Task: estimate the r2SCAN meta-GGA result for CaSi(BO₃)₂ (R-3, #148).
Answer: modulus of rigidity 84 GPa and modulus of elasticity in tension 212 GPa

Q: What does HSE06 with spin-orbit coupling where it matters, at 300 K give for Si₁₆BC₁₄N (Pmm2, #25) (carriers: holes)?
A: The HSE06 hole DOS mass is 1.05 m₀.

Task: estimate the HSE06 hybrid DFT result for Li2CuGaF6 (Pnnm).
Answer: theoretical lowest direct bandgap 3.59 eV and bandgap calculated with spin–orbit coupling (SOC) 3.57 eV

Q: What does HSE06 hybrid DFT give for LiAlGeSi₆As₂ (P3m1, #156)?
A: The theoretical Eg is 0.2 eV.

Q: What does r2SCAN meta-GGA give for the (110) surface of perovskite CaNiH₃ (without spin polarization)?
A: The electron work function is 3.4 eV.

Q: What does r2SCAN+U give for Sr₂VO₄ (Pna2₁, #33)?
A: The net magnetic moment μ is 0.0 μB per atom.

Task: estimate the r2SCAN meta-GGA result for CaSc₄B₄ON₂ (P-3m1, #164).
Answer: modulus of rigidity 144 GPa and modulus of elasticity in tension 339 GPa

Task: estimate the HSE06 hybrid DFT result for Al4CO4 (Cmc21).
Answer: theoretical Eg 5.2 eV

Task: estimate the r2SCAN meta-GGA result for the (105) surface of Cs₃AgMgSe₂I₂ (I-4m2, #119).
Answer: γ_surf 0.2 J/m²

Q: What does DD-RSH-CAM with spin-orbit coupling give for SrHgO₂ (R-3m, #166)?
A: The theoretical DD-RSH-CAM minimum direct gap minus fundamental gap is 0.18 eV.

Task: estimate the r2SCAN+D4 result for PtGa₂V₂Te₇ (P3m1, #156) (temperature: 300).
Answer: four-phonon scattering fraction for heat-carrying modes at room temperature from the Boltzmann transport equation with r2SCAN 8.3 % and mean free path above which phonons carry half of the heat at room temperature (Boltzmann transport, r²SCAN) 71.3 nm

Q: What does r2SCAN meta-GGA give for the (10-12) surface of WB₄ (P6₃/mmc, #194)?
A: The γ_surf is 3.4 J/m².

Task: estimate the r2SCAN meta-GGA result for Ca₂Sb (I4/mmm, #139).
Answer: compression modulus 38 GPa

Q: What does r2SCAN meta-GGA give for alpha-NiS (P6₃/mmc, #194) (temperature: 300) (remark: without scattering by spins)?
A: The LTC in the direction of easiest heat flow at room temperature from the phonon Boltzmann equation at the r2SCAN level is 6.15 W/m-K, the direction-averaged phonon thermal conductivity of the isotopically pure crystal at room temperature from the Boltzmann transport equation with r2SCAN is 6.23 W/m-K, the BTE-calculated LTC along the a axis at room temperature using r2SCAN is 6.15 W/m-K, the lattice thermal cond. κ_latt ∥ b (T = 300 K, r2SCAN, Boltzmann eq.) is 6.15 W/m-K and the κL along c at room temperature (r2SCAN-BTE) is 6.05 W/m-K.

Task: estimate the r2SCAN meta-GGA result for Ca3SnTe4 (R-3m) (carriers: holes, per-atom: 0.1).
Answer: r2SCAN superconducting transition temperature at a doping of 0.1 holes per atom 8.8 K, superconducting critical temperature Tc at a hole doping of 0.1 per atom (anisotropic theory, r2SCAN) 9.5 K, λ (r2SCAN, 0.1 holes/atom) 1.32 and logarithmic average frequency of the Eliashberg function α²F(ω) from r2SCAN with 0.1 doped holes per atom 7.2 meV

Q: What does r2SCAN meta-GGA give for SmNiP (P6₃/mmc, #194)?
A: The modulus of rigidity is 62 GPa and the modulus of elasticity in tension is 159 GPa.